Relaxed structures from a DFT study of a Ga vacancy near the interface of HfO2 on GaN(0001)

They can include metastable forms and reference structures, such as a clean host or a free molecule. Learned potentials proposed many of the starting structures, and made any amorphous part.

A periodic cell (Ga74H4Hf36N75O73, net moment 1 μB), relaxed in r2SCAN:
262
Lattice="11.4785 0 0 -0.4415 11.47 0 0.3635 -0.1144 23.3649" pbc="T T T"
N 6.727 0.424 0.077
N 0.586 1.613 0.143
N 8.928 2.602 0.056
N 5.773 3.389 0.063
N 2.567 3.997 0.139
N 4.894 6.388 0.12
N 10.271 7.873 0.084
N 0.998 10.265 0.11
N 10.976 4.729 0.154
N 1.855 7.043 0.171
N 7.015 8.635 0.2
N 4.172 9.352 0.197
N 3.657 0.996 0.313
N 8.018 5.636 0.257
N 9.337 10.938 0.306
Ga 4.371 4.575 0.721
Ga 0.565 8.442 0.702
Ga 8.836 9.08 0.696
Ga 2.803 10.605 0.74
Ga 8.486 0.849 0.785
Ga 5.389 1.633 0.843
Ga 10.715 2.92 0.79
Ga 7.54 3.792 0.77
Ga 1.257 5.279 0.816
Ga 9.84 6.116 0.819
Ga 5.848 10.083 0.826
Ga 2.251 2.221 0.897
Ga 6.645 6.857 0.94
Ga 3.569 7.622 0.9
Ga -0.329 11.404 0.963
N 8.467 0.764 2.747
N 7.572 3.812 2.742
N 4.444 4.572 2.715
N 0.517 8.397 2.705
N 8.889 9.141 2.702
N 2.734 10.677 2.739
N 5.373 1.542 2.781
N 2.269 2.261 2.829
N 10.674 3.004 2.773
N 1.359 5.323 2.776
N 9.78 6.103 2.772
N 6.674 6.856 2.839
N 3.583 7.624 2.822
N 5.828 9.978 2.782
N -0.375 11.429 2.862
Ga 6.707 0.276 3.416
Ga 3.609 0.983 3.404
Ga 8.901 2.537 3.404
Ga 5.794 3.333 3.388
Ga 2.7 4.064 3.409
Ga 11.085 4.801 3.408
Ga 8.026 5.581 3.418
Ga 4.896 6.33 3.412
Ga 1.799 7.11 3.403
Ga 10.225 7.898 3.369
Ga 7.138 8.672 3.392
Ga 4.058 9.424 3.391
Ga 0.981 10.15 3.404
Ga 9.311 10.914 3.397
Ga 0.502 1.756 3.458
N 5.798 3.305 5.345
N 4.924 6.338 5.345
N 10.211 7.883 5.338
N 7.131 8.652 5.349
N 4.038 9.398 5.348
N 6.692 0.239 5.363
N 3.596 0.988 5.359
N 0.496 1.766 5.4
N 8.895 2.523 5.37
N 2.711 4.067 5.375
N 11.097 4.816 5.375
N 8.02 5.574 5.364
N 1.817 7.111 5.372
N 0.942 10.162 5.359
N 9.32 10.925 5.352
Ga 8.456 0.733 6.005
Ga 5.366 1.514 5.973
Ga 2.273 2.273 5.992
Ga 10.653 3.045 6.031
Ga 7.564 3.794 5.999
Ga 4.485 4.579 6.006
Ga 1.38 5.33 6.02
Ga 9.78 6.104 5.998
Ga 6.687 6.86 5.973
Ga 3.61 7.603 5.976
Ga 0.484 8.385 5.998
Ga 8.892 9.147 6.01
Ga 5.797 9.915 5.979
Ga 2.709 10.667 5.976
Ga 11.085 11.439 5.986
N 11.511 -0.013 7.939
N 5.367 1.492 7.918
N 2.273 2.274 7.946
N 6.712 6.859 7.903
N 3.639 7.563 7.929
N 5.762 9.892 7.936
N 2.685 10.649 7.925
N 8.446 0.709 7.961
N 10.655 3.056 8.003
N 7.557 3.774 7.956
N 4.502 4.582 7.951
N 1.39 5.342 8.011
N 9.778 6.099 7.957
N 0.468 8.384 7.958
N 8.893 9.149 7.971
Ga 3.602 0.969 8.519
Ga 1.861 7.164 8.53
Ga 3.995 9.349 8.534
Ga 6.666 0.192 8.564
Ga 0.507 1.752 8.586
Ga 8.878 2.491 8.58
Ga 5.773 3.273 8.576
Ga 2.758 4.057 8.571
Ga 11.086 4.859 8.645
Ga 8.009 5.575 8.558
Ga 7.114 8.642 8.577
Ga 0.901 10.182 8.562
Ga 9.334 10.919 8.64
Ga 4.987 6.331 8.723
Ga 10.185 7.865 8.653
N 3.611 0.926 10.438
N 6.634 0.101 10.506
N 5.754 3.211 10.527
N 2.782 4.046 10.52
N 7.941 5.55 10.501
N 1.997 7.396 10.502
N 7.038 8.597 10.512
N 3.763 9.167 10.525
N 0.837 10.228 10.496
N 0.512 1.765 10.552
N 8.873 2.458 10.55
N 11.101 4.924 10.649
N 10.166 7.851 10.636
N 9.317 10.899 10.607
Ga 6.4 6.775 10.889
N 3.34 7.816 10.907
Ga 7.521 3.754 11.031
Ga 5.363 1.398 11.144
Ga 2.324 2.216 11.081
Ga 10.665 3.069 11.069
Ga 1.508 5.397 11.087
Ga 2.6 10.665 11.09
Ga 8.383 0.635 11.16
Ga 0.434 8.495 11.167
Ga 5.691 9.799 11.22
Ga 11.5 -0.014 11.293
Ga 9.595 6.114 11.347
Ga 8.786 9.111 11.324
Ga 4.448 4.307 11.444
O 6.195 6.916 12.749
O 1.959 5.452 12.81
O 5.392 1.288 12.947
O 2.497 2.147 12.923
O 10.606 2.814 12.919
O 7.497 3.673 12.892
H 8.723 9.205 12.876
O 2.548 10.924 12.881
O 0.538 8.576 13.031
O 0.34 0.027 13.144
O 8.313 0.636 13.073
O 8.929 6.152 13.133
O 5.656 9.947 13.053
O 4.809 4.381 13.228
O 3.185 8.229 13.599
Hf 0.748 1.922 13.926
Hf 8.822 2.497 13.886
Hf 1.62 7.037 13.873
Hf 6.715 5.327 13.957
Hf 3.928 0.813 14.114
Hf 5.05 8.162 14.137
Hf 1.307 10.096 14.37
Hf 6.936 11.072 14.598
O 11.444 5.957 14.671
O 5.038 6.276 14.79
O 8.872 4.152 15.021
O 6.762 9.034 14.979
Hf 9.505 6.223 15.059
O 1.925 0.806 15.171
O 1.476 3.328 15.154
Hf 4.009 4.564 15.25
O 3.135 10.498 15.227
O 10.432 1.852 15.353
O 2.487 5.966 15.45
O 5.666 0.335 15.529
O 7.783 1.734 15.531
O 4.142 2.416 15.547
O 1.375 8.262 15.624
O 6.027 4.145 15.697
O 7.518 6.415 15.656
O -0.122 10.208 15.801
O 8.541 10.689 15.863
Hf 0.749 4.867 16.224
O 9.699 7.954 16.254
O 4.27 8.421 16.274
Hf 10.67 0.179 16.641
Hf 6.061 2.159 16.705
Hf 7.762 8.733 16.662
O 9.981 5.234 16.811
Hf 2.514 2.032 16.923
Hf 9.359 3.139 16.867
Hf 4.28 10.403 16.881
O 2.58 4.149 17.101
O 4.531 5.628 17.146
Hf 2.888 7.217 17.054
Hf -0.013 8.606 17.198
O 6.301 10.111 17.201
Hf 6.661 5.462 17.431
O 0.721 6.478 17.529
O 0.842 1.198 17.596
O 7.509 3.475 17.564
O 11.385 3.604 17.554
O 3.522 0.423 17.766
O 9.787 1.473 18.018
O 6.791 7.473 17.98
O 1.969 8.881 18.008
O 4.389 2.712 18.182
O 10.63 10.244 18.174
O 6.148 0.861 18.304
O 8.442 5.835 18.719
O 8.254 9.482 18.675
Hf 3.707 4.592 18.811
Hf 10.447 5.648 18.773
O 4.453 9.898 18.908
O 3.086 6.627 19.042
O 10.524 7.671 19.107
Hf 11.525 2.324 19.181
O 5.768 4.859 19.222
Hf 6.461 10.519 19.195
O 1.971 3.196 19.375
Hf 4.389 1.026 19.637
O 10.078 3.789 19.596
Hf 7.963 7.549 19.748
Hf 2.894 8.95 19.78
Hf 9.703 10.465 19.939
O 11.463 0.577 20.275
O 8.427 0.165 20.413
O 6.501 8.904 20.47
O 2.478 10.734 20.483
O 5.588 2.46 20.693
O 5.813 0.034 20.767
O 1.432 7.934 20.892
O 3.843 4.674 20.974
O 1.226 5.249 21.019
O 9.964 5.962 21.015
O 9.101 8.733 21.01
Hf 6.108 4.384 21.131
O 4.062 7.896 21.095
O 2.884 1.581 21.151
O 7.929 3.447 21.236
O 6.892 6.421 21.171
O 11.229 9.865 21.213
O 11.57 2.848 21.294
Hf 10.905 7.81 21.284
Hf 7.165 1.346 21.497
Hf 2.021 3.402 21.494
Hf 2.682 6.439 21.49
Hf 1.456 -0.023 21.604
Hf 9.952 3.992 21.635
Hf 5.809 8.005 22.071
H 8.257 5.762 22.633
H 3.99 0.995 22.662
H 9.788 10.839 22.658

A periodic cell (Ga74H4Hf36N75O73, charge -1, net moment 2 μB), relaxed in r2SCAN:
262
Lattice="11.4785 0 0 -0.4415 11.47 0 0.3635 -0.1144 23.3649" pbc="T T T"
N 6.72 0.405 0.085
N 8.949 2.586 0.074
N 5.784 3.345 0.08
N 2.569 3.958 0.104
N 10.982 4.713 0.145
N 4.9 6.356 0.102
N 1.836 7.012 0.117
N 10.249 7.863 0.098
N 0.995 10.239 0.108
N 0.564 1.568 0.181
N 6.997 8.621 0.205
N 4.167 9.331 0.21
N 8.014 5.621 0.266
N 9.328 10.911 0.325
N 3.67 0.958 0.365
Ga 4.376 4.545 0.707
Ga 0.559 8.415 0.692
Ga 8.813 9.064 0.718
Ga 8.483 0.83 0.78
Ga 10.733 2.898 0.809
Ga 7.549 3.771 0.774
Ga 1.268 5.25 0.785
Ga 9.84 6.097 0.82
Ga 5.84 10.064 0.837
Ga 2.797 10.576 0.76
Ga 5.394 1.602 0.876
Ga 2.245 2.184 0.882
Ga 6.63 6.844 0.932
Ga 3.558 7.585 0.867
Ga -0.338 11.366 0.986
N 7.581 3.798 2.748
N 4.448 4.554 2.709
N 1.361 5.302 2.75
N 0.517 8.376 2.697
N 8.887 9.121 2.719
N 8.473 0.747 2.75
N 5.381 1.521 2.805
N 2.269 2.239 2.821
N 10.681 2.988 2.782
N 9.783 6.087 2.774
N 6.669 6.838 2.839
N 3.581 7.602 2.8
N 5.829 9.96 2.793
N 2.731 10.649 2.754
N -0.373 11.398 2.882
Ga 6.717 0.256 3.427
Ga 3.609 0.961 3.404
Ga 8.907 2.52 3.409
Ga 5.802 3.317 3.388
Ga 2.697 4.041 3.392
Ga 11.091 4.787 3.407
Ga 8.027 5.571 3.422
Ga 4.891 6.316 3.416
Ga 1.801 7.088 3.39
Ga 10.23 7.88 3.379
Ga 7.135 8.649 3.402
Ga 4.06 9.399 3.395
Ga 0.984 10.121 3.421
Ga 9.311 10.896 3.412
Ga 0.507 1.732 3.461
N 5.814 3.289 5.341
N 2.706 4.046 5.349
N 10.223 7.87 5.349
N 6.709 0.223 5.369
N 3.605 0.974 5.354
N 0.502 1.745 5.401
N 8.906 2.512 5.373
N 11.099 4.802 5.37
N 8.023 5.575 5.372
N 4.916 6.335 5.362
N 1.817 7.095 5.352
N 7.141 8.634 5.356
N 4.051 9.387 5.354
N 0.956 10.142 5.373
N 9.33 10.911 5.366
Ga 8.469 0.723 6.017
Ga 5.376 1.493 5.97
Ga 2.28 2.253 5.986
Ga 10.666 3.03 6.037
Ga 7.58 3.79 5.996
Ga 4.476 4.548 5.975
Ga 1.384 5.318 6.013
Ga 9.79 6.091 6.014
Ga 6.689 6.855 5.991
Ga 3.583 7.608 5.99
Ga 0.502 8.364 6.023
Ga 8.9 9.133 6.024
Ga 5.816 9.902 5.992
Ga 2.724 10.658 5.991
Ga 11.1 11.42 6.001
N 5.385 1.473 7.91
N 2.283 2.251 7.93
N 7.586 3.786 7.947
N 4.488 4.539 7.908
N 6.692 6.863 7.942
N 5.811 9.893 7.938
N 2.716 10.658 7.934
N 11.541 -0.031 7.953
N 8.471 0.711 7.969
N 10.676 3.037 8.008
N 1.393 5.319 7.97
N 9.787 6.09 7.976
N 3.585 7.602 7.951
N 0.496 8.371 7.97
N 8.901 9.142 7.98
Ga 3.619 0.978 8.545
Ga 5.806 3.255 8.536
Ga 4.912 6.331 8.547
Ga 6.694 0.196 8.585
Ga 0.534 1.737 8.602
Ga 8.897 2.495 8.588
Ga 2.73 4.036 8.551
Ga 8.01 5.585 8.584
Ga 7.133 8.644 8.629
Ga 4.043 9.375 8.568
Ga 0.943 10.163 8.575
Ga 9.358 10.914 8.645
Ga 11.112 4.841 8.656
Ga 1.832 7.111 8.667
Ga 10.212 7.87 8.66
N 5.073 6.158 10.443
N 6.71 0.186 10.53
N 3.635 0.995 10.471
N 5.82 3.212 10.462
N 2.761 4.02 10.49
N 7.995 5.576 10.532
N 4.088 9.603 10.478
N 0.924 10.188 10.511
N 0.56 1.75 10.574
N 8.894 2.475 10.557
N 1.713 7.092 10.567
N 10.18 7.881 10.615
N 7.13 8.669 10.583
N 9.378 10.926 10.609
N 11.111 4.84 10.662
Ga 2.358 2.258 11.139
Ga 10.677 3.024 11.08
Ga 7.546 3.777 11.052
Ga 4.516 4.472 11.141
Ga 1.503 5.314 11.146
Ga 0.497 8.423 11.144
Ga 2.672 10.702 11.115
Ga 8.448 0.666 11.171
Ga 5.394 1.457 11.172
Ga 6.691 6.901 11.164
Ga 11.575 -0.033 11.272
Ga 9.72 6.114 11.303
Ga 5.808 9.917 11.29
Ga 8.89 9.151 11.357
O 10.596 2.801 12.931
O 7.503 3.691 12.92
H 8.824 9.258 12.905
O 2.494 11.047 12.887
O 5.373 1.273 12.978
O 2.5 2.394 13.03
O 4.804 4.217 12.963
O 2.079 5.28 12.968
O 6.363 6.919 12.98
O 0.546 8.636 13.027
O 0.334 0.087 13.139
O 8.311 0.625 13.088
O 9.214 6.242 13.068
O 5.665 9.958 13.129
O 3.251 8.127 13.447
Hf 8.809 2.488 13.898
Hf 1.599 7.098 13.862
Hf 0.696 1.932 13.998
Hf 6.442 5.136 14.083
Hf 3.913 0.84 14.187
Hf 5.061 8.063 14.186
Hf 1.254 10.168 14.346
Hf 3.341 4.37 14.355
O 4.684 6.047 14.61
Hf 6.866 11.1 14.608
O 11.426 5.995 14.704
O 8.96 4.121 15.046
Hf 9.439 6.206 15.005
O 6.763 9.047 15.009
O 1.884 0.827 15.171
O 1.482 3.423 15.214
O 3.089 10.485 15.21
O 10.455 1.852 15.369
O 7.749 1.737 15.515
O 3.984 2.548 15.466
O 2.4 5.932 15.454
O 1.394 8.275 15.539
O 5.577 0.409 15.559
O 7.425 6.34 15.571
O 6.03 4.119 15.774
O 11.326 10.194 15.792
O 8.534 10.746 15.864
O 9.676 7.965 16.228
O 4.296 8.409 16.192
Hf 0.681 4.976 16.325
Hf 10.698 0.191 16.673
Hf 6.007 2.249 16.697
Hf 7.816 8.873 16.653
Hf 9.358 3.154 16.895
O 9.942 5.271 16.869
Hf 4.208 10.419 16.88
Hf 2.512 2.227 17.037
Hf 2.967 7.167 17.005
Hf -0.02 8.604 17.161
O 6.243 10.196 17.177
O 4.651 5.877 17.306
O 2.414 4.354 17.379
Hf 6.684 5.484 17.413
O 0.833 1.221 17.549
O 7.532 3.466 17.589
O 11.367 3.622 17.612
O 0.659 6.592 17.569
O 3.54 0.536 17.723
O 6.905 7.523 17.911
O 2.026 8.916 17.895
O 9.792 1.45 18.046
O 4.428 2.853 18.102
O 10.634 10.22 18.196
O 6.105 0.944 18.358
O 8.203 9.602 18.678
Hf 3.825 4.756 18.785
O 8.406 5.8 18.833
Hf 10.39 5.633 18.857
O 4.417 9.873 18.879
O 3.065 6.743 19.073
Hf 11.522 2.274 19.188
O 5.867 4.874 19.248
O 10.333 7.665 19.151
Hf 6.384 10.597 19.187
O 2.139 2.703 19.327
Hf 4.319 1.177 19.617
O 10.067 3.732 19.645
Hf 7.948 7.611 19.698
Hf 2.843 8.959 19.724
Hf 9.642 10.502 19.955
O 11.395 0.587 20.32
O 8.357 0.202 20.444
O 6.445 8.937 20.44
O 2.331 10.744 20.367
O 5.54 2.538 20.692
O 1.349 5.123 20.697
O 5.704 0.091 20.761
O 1.325 7.908 20.833
O 3.893 4.724 20.95
O 9.024 8.787 21.037
Hf 6.151 4.443 21.147
O 10.067 5.905 21.091
O 3.993 7.935 21.13
O 6.908 6.478 21.171
O 11.166 9.884 21.246
O 11.68 2.864 21.295
O 7.927 3.444 21.276
Hf 10.818 7.852 21.303
O 2.958 1.5 21.353
Hf 2.144 3.356 21.415
Hf 2.615 6.451 21.388
Hf 7.08 1.37 21.512
Hf 1.429 -0.03 21.626
Hf 9.989 3.934 21.67
Hf 5.787 8.024 22.042
H 8.277 5.744 22.639
H 3.992 0.948 22.711
H 9.795 10.794 22.678

A periodic cell (Ga74H4Hf36N75O73, net moment 1 μB), relaxed in r2SCAN:
262
Lattice="11.4785 0 0 -0.4415 11.47 0 0.3635 -0.1144 23.3649" pbc="T T T"
N 8.887 2.561 0.021
N 6.716 0.398 0.086
N 0.564 1.58 0.104
N 5.764 3.361 0.052
N 2.546 3.97 0.124
N 10.946 4.707 0.122
N 4.882 6.354 0.106
N 10.261 7.855 0.08
N 0.987 10.243 0.107
N 8.001 5.615 0.249
N 1.842 7.02 0.164
N 7.003 8.607 0.21
N 4.161 9.323 0.197
N 3.643 0.965 0.297
N 9.32 10.909 0.308
Ga 10.679 2.886 0.746
Ga 4.355 4.545 0.716
Ga 0.554 8.423 0.703
Ga 8.823 9.055 0.705
Ga 2.787 10.576 0.74
Ga 8.471 0.815 0.797
Ga 5.373 1.603 0.843
Ga 7.531 3.766 0.762
Ga 1.234 5.255 0.797
Ga 9.821 6.099 0.811
Ga 5.837 10.06 0.835
Ga 2.23 2.188 0.871
Ga 6.628 6.83 0.948
Ga 3.555 7.588 0.901
Ga -0.345 11.37 0.958
N 10.652 2.96 2.734
N 7.556 3.782 2.732
N 4.432 4.544 2.704
N 1.334 5.284 2.747
N 0.499 8.368 2.691
N 8.876 9.11 2.704
N 2.72 10.643 2.731
N 8.452 0.728 2.751
N 5.355 1.511 2.775
N 2.249 2.215 2.798
N 9.756 6.077 2.757
N 6.65 6.825 2.846
N 3.568 7.591 2.816
N 5.814 9.948 2.782
N -0.388 11.391 2.853
Ga 6.69 0.246 3.422
Ga 3.591 0.946 3.403
Ga 0.483 1.718 3.443
Ga 8.882 2.504 3.396
Ga 5.779 3.299 3.383
Ga 2.679 4.017 3.369
Ga 11.054 4.759 3.375
Ga 8.006 5.549 3.414
Ga 4.872 6.3 3.427
Ga 1.775 7.074 3.38
Ga 10.214 7.868 3.371
Ga 7.126 8.643 3.394
Ga 4.043 9.396 3.391
Ga 0.97 10.112 3.408
Ga 9.302 10.882 3.403
N 5.781 3.269 5.339
N 2.696 4.003 5.316
N 11.051 4.765 5.327
N 1.783 7.059 5.327
N 10.203 7.849 5.334
N 7.126 8.622 5.346
N 4.027 9.373 5.336
N 6.679 0.208 5.362
N 3.585 0.947 5.354
N 0.482 1.713 5.385
N 8.864 2.489 5.357
N 7.992 5.543 5.362
N 4.89 6.314 5.375
N 0.937 10.107 5.357
N 9.316 10.89 5.356
Ga 1.352 5.262 5.943
Ga 8.447 0.696 6.005
Ga 5.351 1.476 5.983
Ga 2.258 2.226 5.984
Ga 10.63 2.991 6
Ga 7.541 3.761 6.003
Ga 4.442 4.519 5.967
Ga 9.762 6.071 5.98
Ga 6.679 6.842 5.961
Ga 3.533 7.604 5.962
Ga 0.483 8.328 6.022
Ga 8.89 9.113 6.018
Ga 5.786 9.883 5.988
Ga 2.697 10.626 5.999
Ga 11.09 11.38 5.999
N 5.359 1.472 7.93
N 2.264 2.214 7.936
N 4.445 4.54 7.933
N 1.339 5.196 7.858
N 9.742 6.075 7.936
N 6.678 6.849 7.925
N 3.518 7.598 7.908
N 5.786 9.87 7.92
N 2.681 10.61 7.93
N 8.454 0.676 7.956
N 10.619 2.97 7.958
N 7.521 3.757 7.971
N 0.484 8.302 7.974
N 8.901 9.114 7.976
N 11.099 11.373 7.955
Ga 4.877 6.364 8.354
Ga 3.592 0.913 8.535
Ga 11.041 4.779 8.544
Ga 6.674 0.169 8.57
Ga 0.494 1.688 8.558
Ga 8.851 2.461 8.577
Ga 5.733 3.257 8.597
Ga 2.694 3.997 8.569
Ga 7.985 5.558 8.561
Ga 7.123 8.647 8.594
Ga 4.019 9.359 8.647
Ga 0.936 10.08 8.615
Ga 9.35 10.889 8.641
Ga 1.8 6.988 8.667
Ga 10.206 7.835 8.666
N 3.601 0.934 10.447
N 4.986 6.522 10.399
N 6.728 0.186 10.508
N 0.486 1.696 10.526
N 8.852 2.486 10.549
N 11.047 4.828 10.521
N 7.967 5.551 10.513
N 7.148 8.698 10.545
N 4.067 9.432 10.514
N 5.69 3.26 10.563
N 2.647 4.007 10.582
N 10.158 7.846 10.645
N 0.928 10.066 10.577
N 9.383 10.925 10.615
Ga 1.428 5.582 10.661
Ga 2.273 2.151 11.046
Ga 10.659 3.033 11.026
Ga 5.369 1.383 11.115
Ga 7.481 3.761 11.051
N 4.08 6.253 11.107
Ga 2.742 10.577 11.126
Ga 8.444 0.672 11.164
Ga 6.863 6.955 11.169
Ga 5.727 9.902 11.212
Ga 9.723 6.058 11.31
Ga 8.873 9.177 11.339
Ga 11.147 11.4 11.296
Ga 0.358 8.415 11.399
Ga 4.277 4.089 11.595
O 1.087 6.738 12.045
O 5.437 1.303 12.936
O 2.556 2.149 12.891
O 10.602 2.883 12.9
O 7.458 3.675 12.91
O 6.352 6.881 12.912
H 8.807 9.253 12.898
O 2.594 10.962 12.922
O 8.356 0.674 13.095
O 9.082 6.195 13.084
O 5.773 9.957 13.091
O 0.393 0.17 13.15
O 0.461 8.859 13.235
O 4.669 4.31 13.346
O 3.295 8.074 13.456
Hf 0.787 2.092 13.919
Hf 8.842 2.526 13.886
Hf 1.575 7.238 13.927
Hf 3.958 0.893 14.097
Hf 6.714 5.231 14.115
Hf 5.106 8.117 14.159
Hf 1.244 10.332 14.408
O -0.004 6.015 14.644
Hf 6.943 11.027 14.551
O 1.605 3.711 14.764
O 5.051 6.242 14.839
O 8.786 4.237 14.997
Hf 9.527 6.277 15.02
O 6.805 9.007 15.015
O 1.891 1.012 15.233
O 10.467 1.951 15.341
Hf 3.933 4.542 15.318
O 3.093 10.648 15.302
O 2.5 6.056 15.409
O 5.741 0.347 15.532
O 7.848 1.837 15.597
O 4.155 2.386 15.64
O 1.411 8.391 15.629
O 7.547 6.43 15.716
O 5.994 4.135 15.78
O -0.141 10.306 15.856
O 8.538 10.711 15.873
Hf 0.765 4.891 16.181
O 4.262 8.467 16.232
O 9.728 7.988 16.263
Hf 10.609 0.243 16.645
Hf 6.107 2.163 16.738
Hf 7.774 8.726 16.706
O 10.042 5.251 16.769
Hf 9.342 3.201 16.857
Hf 4.314 10.425 16.889
O 2.569 4.099 17.041
Hf 2.565 1.954 17.062
Hf 2.88 7.258 17.058
O 4.482 5.655 17.178
Hf -0.007 8.69 17.207
O 6.321 10.109 17.227
O 11.436 3.542 17.432
Hf 6.637 5.497 17.479
O 0.75 6.516 17.465
O 7.514 3.53 17.618
O 0.847 1.158 17.65
O 3.535 0.386 17.872
O 9.766 1.538 18.024
O 6.742 7.497 18.029
O 1.967 8.912 18.033
O 10.581 10.294 18.176
O 6.151 0.858 18.322
O 4.369 2.707 18.262
Hf 10.468 5.743 18.727
O 8.471 5.919 18.663
O 8.252 9.475 18.712
Hf 3.673 4.603 18.814
O 4.477 9.872 18.915
Hf 11.506 2.345 19.15
O 3.041 6.633 19.051
O 10.615 7.739 19.101
O 5.737 4.877 19.248
Hf 6.467 10.517 19.222
O 1.94 3.231 19.347
O 10.117 3.88 19.521
Hf 4.414 1.032 19.713
Hf 7.949 7.561 19.797
Hf 2.903 8.974 19.801
Hf 9.705 10.486 19.958
O 11.472 0.599 20.272
O 8.441 0.186 20.426
O 6.505 8.919 20.519
O 2.529 10.749 20.55
O 5.614 2.463 20.724
O 5.843 0.039 20.803
O 1.442 7.968 20.917
O 3.803 4.67 20.967
O 1.183 5.274 21.017
O 9.926 6.02 20.968
O 9.111 8.743 21.021
O 2.87 1.617 21.132
O 4.066 7.88 21.081
O 7.939 3.496 21.217
Hf 6.093 4.394 21.16
O 6.887 6.417 21.18
O 11.23 9.886 21.221
O 11.533 2.867 21.259
Hf 10.917 7.832 21.294
Hf 7.198 1.366 21.535
Hf 1.988 3.419 21.484
Hf 2.663 6.448 21.479
Hf 1.45 -0.005 21.613
Hf 9.948 4.048 21.583
Hf 5.788 7.999 22.096
H 3.996 0.957 22.647
H 8.226 5.747 22.629
H 9.767 10.81 22.66
